Simulation summary

According to RPBE on rescaled r2SCAN geometries, cleavage along a (001) plane doped with C at Si sites in MoSi2 (molybdenum silicide) (space group I4/mmm) (C11b, C areal density 2.44 atoms/nm², i.e. 1 per 4 primitive cells of the cleavage plane, no net charge, cleavage between layers separated by 1.33 Å, symmetric Si termination) (remark: not checked against measurements) has an E_seg per C atom (bulk → relaxed cleavage surface, negative values weaken cohesion) of -2.20 eV, a relative change in relaxed work of separation with respect to the pure crystal of -19.4 % and an ideal work of separation to form two relaxed surfaces of 3.50 J/m^2.